Calculated properties

formula & functional & remark & E$_{th}$ (thermochemical, 0 K) [eV] \\
\hline
the gas-phase dissociative electron attachment e⁻ + GaCl2(NH2) → GaCl(NH2) + Cl⁻ & CCSD(T)//ωB97X-D3(BJ) & not checked against measurements & 0.85 \\
gas-phase DI process e⁻ + AuCl(PH$_{3}$) → 2e⁻ + AuCl⁺ + PH$_{3}$ & PBE0-D3(BJ)//ωB97X-D3(BJ) & not checked against measurements & 12.71 \\
gas-phase ion-pair formation e⁻ + SiH2(iPr) → SiH(iPr)⁺ + H⁻ + e⁻ & B2GP-PLYP-D3(BJ)//ωB97X-D3(BJ) & not checked against measurements & 10.19 \\
AlF(g) + e⁻ → Al⁻(g) + F(g) & r2SCAN-D4//ωB97X-D3(BJ) & not checked against measurements & 6.24 \\
gas-phase DI process e⁻ + RuCl(CO)$_{4}$ → 2e⁻ + RuCl(CO)$_{3}$⁺ + CO & B2GP-PLYP-D3(BJ)//ωB97X-D3(BJ) & not checked against measurements & 9.22 \\
gas-phase electron–W(O)H collision process yielding the WO⁺ fragment ion, a neutral H atom and 2 free electrons & r2SCAN-D4//ωB97X-D3(BJ) & not checked against measurements & 10.68 \\
dissociative (e,2e) reaction of gas-phase InH(OH)$_{2}$ leading to neutral In(OH)$_{2}$ and the H⁺ ion & ωB97M-V//ωB97X-D3(BJ) & not checked against measurements & 16.38 \\
the gas-phase ion-pair formation e⁻ + SnCl3(OPh) → SnCl3⁻ + OPh⁺ + e⁻ & ωB97M-V//ωB97X-D3(BJ) & not checked against measurements & 6.80 \\
gas-phase dissociative electron attachment e⁻ + SiH2Me → SiH2 + CH3⁻ & r2SCAN-D4//ωB97X-D3(BJ) & not checked against measurements & 3.05 \\
the gas-phase dissociative ionization e⁻ + Y(EtCp) → Y + EtCp⁺ + 2 e⁻ & ωB97M-V//ωB97X-D3(BJ) & not checked against measurements; a ground state's spin is unsure; an atom's spin-orbit lowering may be too small & 11.92 \\
reaction IrHF$_{3}$(g) + e⁻ → IrF$_{3}$⁺(g) + H⁻(g) + e⁻ & PBE0-D3(BJ)//ωB97X-D3(BJ) & not checked against measurements; includes a large, rough spin-orbit shift; a ground state's spin is unsure & 12.60 \\
GeCl$_{2}$Br⁻ formation by electron attachment to gas-phase GeCl$_{2}$Br$_{2}$ with loss of a neutral bromine atom & CCSD(T)//ωB97X-D3(BJ) & not checked against measurements & -0.68 \\